DFT results

monolayer H-MoTe2 on a polar monolayer of CuBiP2S6 (√3×√3 on 1×1 cells, rotated by 30°, the polar layer strained to fit) was studied in r2SCAN+rVV10 (remark: not checked against measurements), where its CuBiP2S6 layer biaxial strain equals -2 %, its magnitude of the electrostatic potential drop across a lone CuBiP2S6 layer on this lattice equals 0.275 V and its biaxial strain of the H-MoTe2 layer equals 0.00 %.